First-principles data

W3RuIr2 in P4/mmm; optB86b-vdW; N(E) within ~0.2 eV of EF 0.660 states/eV per atom
Hf7C2N5 in I4/mmm; r2SCAN+SOC; N(E) within ~0.4 eV of EF 0.236 states/eV per atom
Mn9SiGe2 in P-3m1; LDA; net magnetization 1.38 Bohr magnetons per atom
Ni2Zn2Ge in P-3m1, (10-10) surface, 6.8 Å film; LDA; N(E) within ~0.2 eV of EF 0.537 states/eV per atom
LaCu2Al3 in P6/mmm, neutral La vacancy defect (VLa), supercell of 72 atoms; r2SCAN+SOC; N(E) within ~0.4 eV of EF 0.298 states/eV per atom
Cu3Ag in C2/m; PET-OMAD-S (machine-learned potential); average volume per atom 12.7 Å³/atom
SrLaAuSTe2 in Cmcm, neutral S vacancy defect (VS), 36-atom cell, μi = μi(pure element); r2SCAN; formation energy E_f 2.39 eV
NbMoB2 in Amm2; r2SCAN; N(E) within ~0.4 eV of EF 0.362 states/eV per atom
lanthanum aluminium oxide in Imma, substitutional Ge impurity at the Al site (GeAl), dopant: Ge, 25%; optB88-vdW (remark: doubtful); M_tot per cell 0.314 Bohr magnetons; maximum local spin moment 0.059 Bohr magnetons
NbW(111) slab in Fd-3m, 14.8 Å slab; PBEsol+SOC; work function 3.67 eV
ZrSHCl in R3m, two-dimensional (2D) nanosheet, 2L; HSE06+D3; cleavage energy 0.36 J/m^2
Cs2PdSeTe in Cm, substitutional Bi impurity at the Te site (BiTe), 1/7 substitution; HISS; calculated width of the largest electronic gap close to EF 0.770 eV; calculated energy separation between the highest filled and lowest empty states 0.770 eV; M_tot per cell 1 Bohr magnetons; maximum local spin moment 0.306 Bohr magnetons
Nb8V in I4/mmm, neutral Nb vacancy (8-fold site), 27-atom cell, V-rich; LDA (remark: doubtful: it includes the strain energy of another functional's geometry); formation energy E_f 3.25 eV
In7P4Sb3 in P1, neutral Sb antisite on the P site (SbP) (site 4 of 4), 28-atom cell, μi = μi(pure element); PBEsol; formation energy E_f 0.36 eV
Sn3P2Se6 in P-3; PBEsol; elastic modulus C44 17.96 GPa; isotropic Poisson ratio (VRH) 0.381; longitudinal acoustic velocity (polycrystalline average) 3.159 km/s; polycrystalline shear wave velocity 1.387 km/s; ΘD (elastic) 156.5 K
NaNiSO4F in C2/c; PBEsol (remark: not the ground state); maximum local spin moment 1.634 Bohr magnetons